DFT results

Compound	Space group	Case	Method	Remark	Result
Sr2Cu(101) slab	I4/mmm	11.0 Å slab	PBEsol	-	density of states within about 0.2 eV of the Fermi level 0.860 states/eV per atom
BaCaGa	P4/nmm	neutral point defect O_i, 24-atom cell, μi = μi(pure element)	BEEF-vdW	doubtful: it includes the strain energy of another functional's geometry	formation energy -4.9 eV